DFT results

## isolated slab with 5 metal-atom layers built from bulk ferroelectric Pca21 ZrO2 in the (111) orientation, polar c axis, 1 O replaced with Cl (2 Cl per O) on each face of a 46 Å² surface cell
r2SCAN on r2SCAN+rVV10 geometries results
remark: not checked against measurements; it may have no barrier to the lower form; only metastable
electron potential energy in vacuum outside the positive polar surface minus that outside the negative one: -1.60 eV

## isolated slab with 6 metal-atom layers built from bulk ferroelectric Pca21 Hf0.5Zr0.5O2 in the (001) orientation, polar axis c, Hf and Zr in alternate planes, at +1.5% biaxial strain, with 1 × (OH⁻ added on the positive face and H⁺ added on the negative face) per 27 Å² cell
r2SCAN on r2SCAN+rVV10 geometries results
remark: not checked against measurements; sensitive to the arrangement of H
electron potential energy in vacuum outside the positive polar surface minus that outside the negative one: 0.34 eV